Computed values

Task: estimate the DFT (r2SCAN) result for Ag8AuZn2 in C2/m.
Answer: imaginary part of the interband dielectric function at 0.5 eV 103, imaginary part of the interband dielectric function at 0.75 eV 29, imaginary part of the interband dielectric function at 1 eV 12, imaginary part of the interband dielectric function at 1.25 eV 5.6, imaginary part of the interband dielectric function at 1.5 eV 3.4 and imaginary part of the interband dielectric function at 2 eV 1.8

Task: estimate the r²SCAN+U result for K3Mn2O8 in R-3m.
Answer: imaginary part of the interband dielectric function at 0.5 eV 1.2, imaginary part of the interband dielectric function at 0.75 eV 0.16, imaginary part of the interband dielectric function at 1 eV 0.00, imaginary part of the interband dielectric function at 1.25 eV 0.00, imaginary part of the interband dielectric function at 1.5 eV 0.00 and imaginary part of the interband dielectric function at 2 eV 0.40

Q: What does DFT (r2SCAN) give for GdNiBC in P4/nmm?
A: The imaginary part of the interband dielectric function at 3 eV is 10 and the imaginary part of the interband dielectric function at 5 eV is 5.8.

Task: estimate the r²SCAN+rVV10 result for Sr3YS4 in Cmmm.
Answer: imaginary part of the interband dielectric function at 3 eV 0.15 and imaginary part of the interband dielectric function at 5 eV 3.8

Task: estimate the DFT (r2SCAN) result for Pd15PtIn4 in P4/mmm.
Answer: imaginary part of the interband dielectric function at 3 eV 10 and imaginary part of the interband dielectric function at 5 eV 5.9

Task: estimate the DFT (r2SCAN) result for ErPtGe in Pnma.
Answer: imaginary part of the interband dielectric function at 3 eV 11 and imaginary part of the interband dielectric function at 5 eV 9.6

Task: estimate the DFT (r2SCAN) result for Cu10Ge3 in P63/m.
Answer: imaginary part of the interband dielectric function at 0.5 eV 62, imaginary part of the interband dielectric function at 0.75 eV 43, imaginary part of the interband dielectric function at 1 eV 28, imaginary part of the interband dielectric function at 1.25 eV 28, imaginary part of the interband dielectric function at 1.5 eV 34 and imaginary part of the interband dielectric function at 2 eV 22

Q: What does DFT (r2SCAN) give for HfZr2Co2 in P4/mbm?
A: The imaginary part of the interband dielectric function at 0.5 eV is 62, the imaginary part of the interband dielectric function at 0.75 eV is 51, the imaginary part of the interband dielectric function at 1 eV is 50, the imaginary part of the interband dielectric function at 1.25 eV is 50, the imaginary part of the interband dielectric function at 1.5 eV is 39 and the imaginary part of the interband dielectric function at 2 eV is 24.